r2SCAN+D4 gives a (110)-oriented surface of ordered Zn<sub>0.5</sub>Cd<sub>0.5</sub>O (P4/mmm, #123) (d<sub>slab</sub> = 9.0 Å) a conduction band minimum below the vacuum level of 4.3 eV. optB88-vdW gives Cs substituting for K in KCu4Se3 (P4/mmm) (1 in 4) an electronic DOS in a window of about ±0.4 eV centered on the Fermi energy of 0.492 states/eV per atom. GGA-PBE predicts that a (100)-oriented surface of titanium iridium oxide (TiIrO<sub>4</sub>) (I-4m2, #119) (d<sub>slab</sub> = 5.8 Å) has an average nearest-neighbour interatomic distance of 1.913 angstrom, a film thickness t from the outermost nuclear positions of 4.524 angstrom and a min. internuclear distance of 1.775 angstrom. PBEsol+D3(BJ) predicts that ordered Cs<sub>0.75</sub>K<sub>0.125</sub>Rb<sub>0.125</sub>Br<sub>0.5</sub>I<sub>0.5</sub> (C2/m, #12) has a harmonic average of the effective mass of holes over crystal directions of 1.681 m₀ and an E<sub>mix</sub> (ref. Cs<sub>3</sub>RbBr<sub>2</sub>I<sub>2</sub> and Cs<sub>3</sub>KBr<sub>2</sub>I<sub>2</sub>, both R-3m) of 0.376 meV/atom. GGA-PBE gives a neutral V<sub>La</sub> center in La<sub>2</sub>Si<sub>3</sub>O<sub>9</sub> (P6<sub>3</sub>/m, #176) (28-atom cell, μ<sub>i</sub> = μ<sub>i</sub>(pure element)) (remark: doubtful: it includes the strain energy of another functional's geometry) a formation energy E<sub>f</sub> of 14.8 eV. GGA-PBE predicts that a Bi<sub>Ge</sub> center (next to 1 Ge and 3 Sn) in SnGeSi (P3m1, #156) (1-in-8 replacement) (remark: doubtful) has an electronic DOS in a window of about ±0.4 eV centered on the Fermi energy of 0.162 states/eV per atom. GGA-PBEsol predicts that an In<sub>Cd</sub> center in wurtzite CdS (P6<sub>3</sub>mc, #186) (1-in-18 replacement) has a calculated largest spacing between adjacent energy levels near the Fermi level of 1.009 eV and a calculated energy gap between occupied and unoccupied states of 0.000 eV. As measured, undoped CdS (P63mc) has a band gap of 2.42 eV (bulk). HSE06@PBE predicts that cadmium rhodium oxide (CdRh<sub>2</sub>O<sub>4</sub>) (Fd-3m, #227) has a calculated bandgap energy of 2.5 eV. r²SCAN gives the (11-20) surface of HfZrVN3 (P3m1) (7.9 Å film) (remark: doubtful) a calculated bandgap energy of 0.0 eV. GGA-PBEsol gives Ta substituting for V in ZrVC2 (R-3m) (1 in 7) a substitution energy of -0.7 eV. GGA-PBEsol predicts that a (001) film of NiCu (about 8 Å thick ({311} on the underlying cubic axes), with Ag for the outermost Cu) has an electronic DOS in a window of about ±0.2 eV centered on the Fermi energy of 1.020 states/eV per atom, a spin polarisation near the Fermi level of -58.79 % and a maximum site-projected spin moment of 0.425 μB. rev-vdW-DF2 predicts that ScGeBiTe<sub>4</sub> (R3m, #160) (remark: without LO-TO splitting) has a highest-frequency Γ mode without LO–TO splitting of 218 1/cm. WC gives a free-standing 2D crystal of cadmium lead bromide (CdPb<sub>2</sub>Br<sub>6</sub>) (remark: doubtful: it includes the strain energy of another functional's geometry) a ΔE<sub>mix</sub> vs. isostructural 2D PbBr<sub>2</sub> and 2D CdBr<sub>2</sub> of 5.768 meV/atom. GGA-PBE predicts that scandium aluminum nitride (Sc<sub>5</sub>AlN<sub>6</sub>) (C2/m, #12) has a formation enthalpy of -1.7 eV/atom. HSE gives a neutral V<sub>Te</sub> center (next to 2 Bi and 1 Sb) in a sheet of BiSbSeTe<sub>2</sub> (20 atoms/cell) (remark: doubtful) an ionization energy of 5.1 eV. DFT-LDA predicts that a neutral V<sub>Si</sub> center (next to 3 C) in Si<sub>3</sub>C (R-3m, #166) (32-atom simulation cell, Si-rich chemical potentials) has a formation energy E<sub>f</sub> of 4.0 eV.